Simulation summary

bare Cu(111), reaction Zr(NMe2)4 → Zr(NMe2)3* + NMe2* (Zr(NMe2)4 = tetrakis(dimethylamido)zirconium), 0.88 nm² cell
functional: r2SCAN+rVV10
remark: crowded by its periodic images
dTS(Zr–N) of the bond cleaved in the reaction: 3.08 Å
lower bound on the imaginary frequency along the reaction coordinate at the transition state: 156 1/cm